When a Ga atom (bonded to 5 O; 3.92 Å from the defect) at interstitial H (charge +1; as a hydroxyl; nearest metals Ga at 2.3 Å, Ga at 2.5 Å, Ga at 2.5 Å, Ga at 2.7 Å and Ga at 3.2 Å) in amorphous In-Ga-O with In:Ga = 1:5 is calculated with HSE06 on r²SCAN geometries (remark: such values missed their lab check; a learned potential made the glass; the sign means little, as η is near 1), the C_Q(⁷¹Ga) is -8.0 MHz. We ran r2SCAN on a Ga atom (bonded to 5 O; 3.57 Å from the defect) at interstitial H (charge -1; as H on metal; nearest metals In at 1.8 Å, Ga at 2.3 Å, Ga at 2.5 Å, In at 3.0 Å and In at 3.1 Å) in amorphous In-Ga-O with In:Ga = 1:2 (remark: such values missed their lab check; a learned potential made the glass; usually not the lowest form at this charge) and found that its C_Q(⁷¹Ga) is -14.0 MHz and its quadrupole asymmetry parameter η is 0.86. We ran r²SCAN with semicore states on a Ga atom (bonded to 4 O at 1.79 to 1.90 Å) in amorphous Ga-Zn-O with Ga:Zn = 2:1 (undefected host, quenched structure no. 4) (remark: such values missed their lab check; a learned potential made the glass) and found that its C_Q(⁷¹Ga) is -26.1 MHz. When a Ga atom (neighbours O at 1.83, 1.84 and 1.94 Å; H at 1.54 Å; nearest metal Ga at 2.91 Å; 1.54 Å from the defect) at interstitial H (charge -1; as H on metal; nearest metals Ga at 1.5 Å, Ga at 2.6 Å, Ga at 3.4 Å, Ga at 3.4 Å and Ga at 3.5 Å) in amorphous Ga2O3 is calculated with HSE06 on r²SCAN geometries (remark: such values missed their lab check; a learned potential made the glass; usually not the lowest form at this charge), the C_Q(⁷¹Ga) is -26.0 MHz and the quadrupole asymmetry parameter η is 0.77. When a Ga atom (bonded to 4 O and 1 H; to 4 O without the defect; 1.73 Å from the defect) at interstitial H (charge -1; as H on metal; nearest metals Zn at 1.7 Å, Ga at 1.7 Å, Ga at 2.6 Å, Ga at 2.6 Å and Ga at 3.3 Å) in amorphous Ga-Zn-O with Ga:Zn = 5:1 is calculated with HSE06 on r²SCAN geometries (remark: such values missed their lab check; a learned potential made the glass; usually not the lowest form at this charge), the C_Q(⁷¹Ga) is 22.8 MHz. When a Ga atom (neighbours O at 1.95, 1.95, 1.97 and 2.11 Å; H at 1.58 Å; nearest metal Zn at 2.87 Å; 1.58 Å from the defect) at an O vacancy holding two H (charge 0; as two H on metals; the missing O was bonded to 1 In, 1 Ga and 1 Zn; nearest metals Zn at 1.8 Å, Ga at 2.1 Å, In at 2.6 Å, Ga at 3.1 Å and Ga at 3.2 Å) in amorphous indium gallium zinc oxide with an atomic ratio of In:Ga:Zn = 1:2:1 is calculated with r2SCAN (remark: such values missed their lab check; a learned potential made the glass; the sign means little, as η is near 1), the C_Q(⁷¹Ga) is 11.3 MHz and the quadrupole asymmetry parameter η is 1. We ran HSE06 on r²SCAN geometries on a Ga atom (bonded to 4 O; 3.90 Å from the defect) at an O vacancy (charge 0; the missing O was bonded to 3 Ga; nearest metals Ga at 1.4 Å, Ga at 1.7 Å, Ga at 2.0 Å, Ga at 3.3 Å and Ga at 3.7 Å) in amorphous indium gallium zinc oxide with an atomic ratio of In:Ga:Zn = 1:4:1 (remark: such values missed their lab check; a learned potential made the glass; includes a lasting rearrangement of the glass) and found that its C_Q(⁷¹Ga) is -19.9 MHz. We ran HSE06 on r²SCAN geometries on a Ga atom (bonded to 5 O; to 4 O without the defect; 3.33 Å from the defect) at an O vacancy (charge 0; the missing O was bonded to 1 In and 2 Ga; nearest metals Ga at 1.8 Å, In at 1.8 Å, Ga at 2.8 Å, Ga at 3.3 Å and Zn at 3.3 Å) in amorphous indium gallium zinc oxide with an atomic ratio of In:Ga:Zn = 1:3:2 (remark: such values missed their lab check; a learned potential made the glass) and found that its C_Q(⁷¹Ga) is -12.6 MHz.